Task: estimate the r²SCAN+rVV10 result for a Be substitutional on Ga (Be_Ga) in zinc blende gallium(III) antimonide (F-43m).
Answer: net atomic charge of Be from Bader analysis, defect charge state -1 1.47 e